initially clean Si(100)-p(2×2) buckled-dimer surface with F at a coverage of 13.5 × 10¹⁴ cm⁻², one impact of a neutral 25 eV Xe atom, normal incidence, aim point 0.1 Å from the highest-lying Si, line–atom distances 1.30 Å (F, 0.8 Å above top) and 1.50 Å (F, 0.6 Å above top), 0 K slab / r²SCAN molecular dynamics (remark: not checked against measurements; the slab is thin for this impact; one trajectory, not a mean) / N_broken, slab bonds still broken between remaining atoms after relaxing: 3 / post-relaxation number of new bonds between the remaining slab atoms: 8